First-principles data

- cubic Cu6BSn2 (Fm-3m): HSE12 mean atomic volume 14 Å3/atom